Compound & Space group & System & Functional & Result & lab value \\
\hline
rhombohedral AlLaO3 & #167 & under uniaxial strain of -0.8% in the [0001] direction & HSE06+BSE & BSE refractive index at 589 nm 2.149 & unstrained AlLaO3 (R-3c): refractive index = 2 (single crystal, at 611 nm) \\
In2CdPd9 & #164 & - & DFT-r2SCAN & ΔHf -0.41 eV/atom & - \\